formula & space group & theory & density of states within about 0.2 eV of the Fermi level [states/eV per atom] \\
\hline
AgAl$_{3}$ & Pmmn & optB88-vdW & 0.294 \\